- gallium antimonide (GaSb), (11-20)-oriented film, thickness: approx. 8 Å: DFT-LDA calculated VBM–CBM gap 0.9 eV